TiGe (#62) was studied in r2SCAN, where its G-modulus equals 78 GPa and its elastic modulus equals 198 GPa.

Within r²SCAN+rVV10, ZnIn₂SnO₆(101̄7) (#146) (remark: may be polar) is found to have a surface energy σ of 1.56 J m⁻².